Calculated properties

Compound  Space group  Method  Unscreened plasma energy of free electrons [eV]  Least unscreened plasma energy over polarisations [eV]  Lowest plasmon [eV]  Sunlight absorbed by an opaque piece [%]  Daylight through a 10 nm film [%]  Width of hyperbolic range [eV]
Sr₂Rh₁₂P₇  No. 147  DFT-r2SCAN  2.14  1.97  18.26  45  22  0.00
Ta₅Mo₄Zn  No. 123  DFT-r2SCAN  5.11  3.35  15.84  38  19  0.00